First-principles data

Task: estimate the strained cells' stresses (r²SCAN+rVV10) result for MgBe2Se3 (Cmc21) (temperature: 900, bands: hse06, carriers: electrons, doping: 19).
Answer: P-wave modulus (AMSET input) 117 GPa

Task: estimate the strained cells' stresses (r²SCAN) result for Sc<sub>3</sub>GaO<sub>6</sub> (R-3).
Answer: P-wave modulus (AMSET input) 304 GPa

Q: What does strained cells' stresses (r²SCAN) give for ScVNi<sub>2</sub>Sn<sub>2</sub> (R3m)?
A: The P-wave modulus (AMSET input) is 213 GPa.

Q: What does strained cells' stresses (r²SCAN+rVV10) give for AgZnGaSe3 (Cm)?
A: The P-wave modulus (AMSET input) is 91 GPa.

Task: estimate the strained cells' stresses (r²SCAN+U) result for Zn<sub>2</sub>Ni<sub>3</sub>O<sub>8</sub> (C2/m).
Answer: P-wave modulus (AMSET input) 248 GPa

Q: What does strained cells' stresses (r²SCAN+rVV10) give for InAlSb2 (I-42d)?
A: The P-wave modulus (AMSET input) is 88 GPa.

Task: estimate the strained cells' stresses (r²SCAN) result for Ag2ZnSiO4 (Pc).
Answer: P-wave modulus (AMSET input) 138 GPa

Task: estimate the r2SCAN meta-GGA result for Cu<sub>2</sub>ZnGeTe<sub>2</sub>S<sub>2</sub> (Pmn2<sub>1</sub>) (temperature: 600, carriers: electrons, doping: 19).
Answer: P-wave modulus (AMSET input) 102 GPa